First-principles data

[r2SCAN ΔSCF on r2SCAN+rVV10 geometries] H-terminated Si(100)-(2×1) (one H per dimer atom), C atom (in C4H12N2Sb; bonded to 3 H and N; one of 4 alike) of the adsorbed product of the step Si-H* + Sb(NMe2)3 → Si-Sb(NMe2)2* + HNMe2, areal coverage of 0.85 per square nanometer (remark: not checked against measurements; the product may have lower forms; less sure, as electrons probably drifted into a level that the hole pulls down): core-level C 1s binding-energy shift (relative to C bonded to 3 H and N in gaseous Sb(NMe2)3) = -0.93 eV, final-state (screening) part of the C 1s shift (relative to C bonded to 3 H and N in gaseous Sb(NMe2)3) = -1.35 eV
[HSE06 ΔSCF on r2SCAN+rVV10 geometries] surface-hydroxylated m-HfO2(-111) (2.3 OH_t and 2.3 OH_br per nm²), C atom (in C8H20N2OTa; bonded to 2 H, N and C; one of 2 alike) of the adsorbed product of the step O-Ta(NtBu)(NEt2)2* + H2O → O-Ta(NtBu)(NEt2)(OH)* + HNEt2 (earlier: Ta(NtBu)(NEt2)3 binds at O-H and loses NEt2 as HNEt2), areal coverage of 0.76 per square nanometer (remark: not checked against measurements; the product may have lower forms): core-level C 1s binding-energy shift (relative to C bonded to 2 H, N and C in gaseous Ta(NtBu)(NEt2)3, a mean over 6 such atoms) = 0.18 eV
[PBEsol ΔSCF on r2SCAN+rVV10 geometries] OSiMe3- and OH-terminated amorphous SiO2 (2.1 and 2.1 per nm², respectively), C atom (in C5H10O2; bonded to 4 C) of reacted tBuCOOH (turned into C6H13O2 (with CH3 from the slab, on Si)), areal coverage of 0.69 per square nanometer (remark: not checked against measurements; one small patch, and a learned potential made the glass; the surface is metastable, as it has a lower form; other products may be lower): core-level C 1s binding-energy shift (relative to C bonded to 4 C in gaseous tBuCOOH) = -1.65 eV
[r2SCAN ΔSCF on r2SCAN+rVV10 geometries] amorphous Si3N4 surface with 4.3 NH2 and 4.3 NH groups per nm², C atom (in a molecule with no bond to the surface; bonded to H, O and 2 C) of intact adsorbed iPrOH, areal coverage of 0.86 per square nanometer (remark: not checked against measurements; one small patch, and a learned potential made the glass; the surface is metastable, as it has a lower form): C 1s XPS binding-energy shift vs. the C with H, O and 2 C neighbors in gas-phase isopropanol = -1.47 eV, initial-state part of the C 1s shift (relative to C bonded to H, O and 2 C in gaseous iPrOH) = -0.33 eV, final-state (screening) part of the C 1s shift (relative to C bonded to H, O and 2 C in gaseous iPrOH) = -1.14 eV
[r2SCAN ΔSCF on r2SCAN+rVV10 geometries] bare monoclinic ZrO2(-111), C atom (in C9H21O3Ti; bonded to 3 H and C; one of 6 alike) of reacted Ti(OiPr)4 (split into C9H21O3Ti (on O and Zr) and C3H7O (on Zr)), coverage 0.56 per nm² (remark: not checked against measurements; other products may be lower): core-level C 1s binding-energy shift (relative to C bonded to 3 H and C in gaseous Ti(OiPr)4) = -0.15 eV, initial-state part of the C 1s shift (relative to C bonded to 3 H and C in gaseous Ti(OiPr)4) = 0.79 eV, final-state (screening) part of the C 1s shift (relative to C bonded to 3 H and C in gaseous Ti(OiPr)4) = -0.94 eV
[HSE06 ΔSCF on r2SCAN geometries] 4H-SiC (P63mc), P on C's site next to a vacancy of Si, 4H polytype, charge -3, on the Si site with 4 C at 1.88 to 1.89 Å and the C site with 4 Si at 1.89 Å, atom: C with 3 Si at 1.78 Å, 2.1 Å from the defect (remark: such values missed their lab check): ΔEB(C 1s) relative to the same site in the perfect lattice = -3.00 eV, C 1s XPS chemical shift vs. the mean of all carbon sites in the defect-free crystal = -3.02 eV
[RPBE ΔSCF on r2SCAN+rVV10 geometries] Ir(111), with a quarter layer of O in fcc hollows (2×2), C atom (in C3CoNO4; bonded to O, and to O and Ir of the surface) of reacted Co(CO)3(NO) (split into C2CoNO3 (on Ir) and CO (on Ir and O)), coverage 0.98 per nm² (remark: not checked against measurements; other products may be lower): C 1s CLS with the bare substrate's work function added, vs. gaseous Co(CO)3(NO) (C site bonded to O and Co) = -1.61 eV
[r2SCAN ΔSCF] alpha-Al2O3, C incorporated on the O sublattice neighboring Ca incorporated on the Al sublattice, charge +1, atom: C with 2 O at 1.51 to 1.56 Å, 2 Al at 1.92 to 1.93 Å and 1 Ca at 2.46 Å, part of the defect (remark: such values missed their lab check; less sure, as charge may have moved towards the hole): C 1s binding energy minus that of carbon substituting for aluminum in charge state +1 = -5.97 eV, final-state contribution to the C 1s core-level shift relative to C on the Al site in charge state +1 = -0.26 eV
[RPBE ΔSCF on r2SCAN+rVV10 geometries] Ru(0001)-p(2×2)-O (θ = 1/4, hcp sites), C atom (bonded to O and 2 C; one of 2 alike) of intact adsorbed 2,2,6,6-tetramethyl-3,5-heptanedione (enol), areal coverage of 0.57 per square nanometer (remark: not checked against measurements): core-level C 1s binding-energy shift (relative to C bonded to O and 2 C in gaseous Hthd, a mean over 2 such atoms, after adding the adsorbate-free surface's work function) = -1.52 eV
[HSE06 ΔSCF on r2SCAN+rVV10 geometries] hydroxylated anatase TiO2(001) slab with 4.7 terminally bound OH per nm² of surface, C atom (in C2H6Ga; bonded to 3 H and Ga; one of 2 alike) of the adsorbed product of the step O-H* + GaMe3 → O-GaMe2* + CH4, areal coverage of 0.78 per square nanometer (remark: not checked against measurements; the real surface's full reconstruction is left out; the product may have lower forms): C 1s binding energy shift with respect to C bound to 3 H and one Ga in gaseous trimethylgallium = -0.93 eV
[RPBE ΔSCF on r2SCAN+rVV10 geometries] adsorbate-free Mo(110), C atom (bonded to 3 H and C; one of 12 alike) of intact adsorbed Hf(OtBu)4, areal coverage of 0.65 per square nanometer (remark: not checked against measurements): core-level C 1s binding-energy shift (relative to C bonded to 3 H and C in gaseous Hf(OtBu)4, after adding the adsorbate-free surface's work function) = -0.68 eV
[PBEsol ΔSCF on r2SCAN+rVV10 geometries] bare Co(0001), C atom (in C2H6Ga; bonded to 3 H and Ga; one of 2 alike) of the adsorbed product of the step GaMe3 → GaMe2* + Me*, coverage 1.19 per nm² (remark: not checked against measurements; the product may have lower forms): EB(C 1s) + Φ(adsorbate-free surface) − EB(C 1s, C bonded to 3 H and Ga in gas-phase GaMe3) = -1.38 eV
[r2SCAN ΔSCF on r2SCAN+rVV10 geometries] bixbyite-phase Y2O3(111) after hydroxylation, with 3.1 OH/nm² in bridging positions, C atom (in C2H3O2; bonded to 2 O and C) of reacted acetic acid (split into C2H3O2 (on Y) and H (on O)), areal coverage of 0.52 per square nanometer (remark: not checked against measurements; other products may be lower; less sure, as electrons probably drifted into a level that the hole pulls down): chemical shift ΔEb of the carbon 1s binding energy relative to carbon bonded to 2 oxygen atoms and to carbon in AcOH vapour = -2.54 eV, C 1s BE shift due to final-state effects (ref. C bound to 2 O and C in AcOH vapour) = -1.93 eV
[HSE06 ΔSCF] 4H-SiC(1-100)/SiO2 interface structure, C atom (bonded to 3 Si at 1.78 to 1.79 Å; 3.4 Å from the defect's centre; 1.2 Å into the 4H-SiC from the interface) at interstitial C (charge -1; spin moment 1 μB; 1.2 Å into the amorphous SiO2 from the interface) in a stack (remark: atoms' shifts narrowly missed their lab check; one small model of the interface; the mean of any spin-split line): C 1s XPS chemical shift from the mean binding energy in the defect-free 4H-SiC interior = -2.36 eV
[r2SCAN ΔSCF on r2SCAN+rVV10 geometries] bare wurtzite ZnO(10-10), C atom (in C4H12HfN2; bonded to 3 H and N; C-N 1.46 Å) of the adsorbed product of the step Hf(NMe2)3* → Hf(NMe2)2* + NMe2* (earlier: Hf(NMe2)4 dissociates at its bond to NMe2), coverage 0.75 per nm² (remark: not checked against measurements; bonds had lengthened beforehand, which the equation doesn't show; the product may have lower forms): C 1s binding-energy shift relative to gas-phase Hf(NMe2)4 (C bonded to 3 H and N), averaged over 8 atoms of this kind = 0.24 eV, ΔEIS(C 1s) relative to C bonded to 3 H and N in gaseous Hf(NMe2)4, averaged over 8 such atoms = 1.51 eV, final-state (screening) contribution to the C 1s core-level shift relative to C bonded to 3 H and N in gaseous Hf(NMe2)4, a mean over 8 such atoms = -1.27 eV
[PBEsol ΔSCF on r2SCAN geometries] C (Fd-3m), substitutional B dopant neighboring a substitutional Sn dopant, charge +1, atom: C with 1 B at 1.53 Å, 3 C at 1.54 to 1.59 Å and 1 Sn at 2.48 Å, 1.5 Å from the defect (remark: such values missed their lab check; one k-point can split like atoms by about 0.3 eV): C 1s binding energy shift with respect to the pristine bulk = 0.59 eV